Computed values

In experiments on ZrO2 (monoclinic, P21/c), the mean surface energy is 1.9 J/m² (surface enthalpy, derived from experimental data). At the r2SCAN meta-GGA level, a (100)-oriented surface of ZrO2 in No. 129 shows a specific surface energy of 0.52 J m⁻².
According to r2SCAN meta-GGA, a (001)-oriented surface of ZrTiCr2Ge2 in No. 107 has a specific surface energy of 1.75 J m⁻².
At the r2SCAN meta-GGA level, the (101) surface of CaTcO3 in Pnma (remark: may be polar) shows a specific surface energy of 1.51 J m⁻².
At the r2SCAN meta-GGA level, a (31-1)-oriented surface of TaMoC in No. 12 shows a specific surface energy of 2.38 J m⁻².
According to r2SCAN meta-GGA, a (10-11)-oriented surface of Be19N12S in No. 194 (remark: may be polar) has a specific surface energy of 1.97 J m⁻².
At the r2SCAN+U level, a (011)-oriented surface of MnFe2O4 in No. 6 (remark: may be polar) shows a specific surface energy of 1.45 J m⁻².
At the r2SCAN meta-GGA level, the (201) surface of W3MnCo4B4 in Pm shows a specific surface energy of 3.45 J m⁻².
According to r2SCAN+rVV10, a (101)-oriented surface of Li4Pm2TlIn in No. 123 (remark: perhaps lowered by a distortion) has a specific surface energy of 1.05 J m⁻².
According to r2SCAN meta-GGA, a (021)-oriented surface of Mo2N3 in No. 36 has a specific surface energy of 0.96 J m⁻².
At the r2SCAN+rVV10 level, a (001)-oriented surface of Fr2Nd2MgCdPo6 in No. 11 (remark: may be polar) shows a specific surface energy of 0.39 J m⁻².
At the r2SCAN meta-GGA level, the (10-17) surface of LiO2 in R-3m shows a specific surface energy of 0.47 J m⁻².
At the r2SCAN meta-GGA level, a (110)-oriented surface of Th14Hf7TiO44 in No. 1 shows a specific surface energy of 1.46 J m⁻².
According to r2SCAN+rVV10, the (10-11) surface of Ge4TeSe3 in R3m has a specific surface energy of 0.39 J m⁻².
According to r2SCAN meta-GGA, the (001) surface of AgTiNS in Pmmn has a specific surface energy of 0.39 J m⁻².
According to r2SCAN meta-GGA, the (010) surface of K3LiGe2Si2 in Pnma has a specific surface energy of 0.35 J m⁻².
At the r2SCAN meta-GGA level, a (20-23)-oriented surface of Ti4SiN3 in No. 194 shows a specific surface energy of 1.98 J m⁻².